Computed values

1. NaCNS (Pnma, no. 62): DFT (PBEsol) heat of formation -0.34 eV/atom [expt.: formation enthalpy = -41.73 kcal/mol (thiocyanate, 298 K)]